First-principles data

Within r2SCAN, CaMgV2O6 (space group Cmcm, no. 63) is found to have a magnetic moment per atom of 0.00 μB per atom.
HFeO2 (space group C2/c, no. 15) was studied in r2SCAN, where its magnetic moment per atom equals 0.00 μB per atom.
Within PBEsol, FeIr3Sn4 (space group R3, no. 146) (+1.6% isotropic strain within the (0001) plane) (remark: not the ground state) is found to have a magnetic moment per atom of 0.18 μB per atom.
KNaCr2Se4 (space group C2/m) (spins ferromagnetic) was studied in PBEsol, where its magnetic moment per atom equals 0.75 μB per atom.
V3Te4 (space group C2/m) was studied in PBE+rVV10L, where its magnetic moment per atom equals 0.30 μB per atom.
Sr2ZrRuO6 (space group I4/m, no. 87) was studied in PBEsol, where its magnetic moment per atom equals 0.20 μB per atom.
Rb4CoNi3F12 (space group R-3m, no. 166) was studied in PBE+U, where its magnetic moment per atom equals 0.15 μB per atom.
Within PBE+U, EuV6Sn6 (space group P6/mmm, no. 191) is found to have a magnetic moment per atom of 0.53 μB per atom.
Within LDA, alpha-manganese sulfide (space group Fm-3m, no. 225) (remark: not the ground state) is found to have a magnetic moment per atom of 1.70 μB per atom.
Within LDA, CrCl6 (space group Im-3m, no. 229) (same cell size and shape as MoCl6) (remark: doubtful: the smearing may have much effect on the result) is found to have a magnetic moment per atom of 0.01 μB per atom.
NiFe (space group Pm-3m, no. 221) (at 7.5 gigapascals) was studied in revPBE, where its magnetic moment per atom equals 1.73 μB per atom. Experiment gives Fe0.5Ni0.5 (alloy, Fm-3m) at ambient pressure a saturation moment per atom of 1.56 μB (single crystal, 300 K, disordered, volume magnetization).
MnCoAs4 (space group P2/m, no. 10) (+2% isotropic strain within the (001) plane) was studied in revPBE, where its magnetic moment per atom equals 0.16 μB per atom.
Within r2SCAN, MnCoNi6 (space group P4/mmm) is found to have a magnetic moment per atom of 1.21 μB per atom.
CsHgFeF6 (space group Imma, no. 74) was studied in r2SCAN, where its magnetic moment per atom equals 0.00 μB per atom.
Within PBE, PdAu6CoIn2 (space group P3m1, no. 156) (remark: not the ground state) is found to have a magnetic moment per atom of 0.18 μB per atom.
Within PBE, kappa-phase Hf9Mo4Ni is found to have a magnetic moment per atom of 0.00 μB per atom.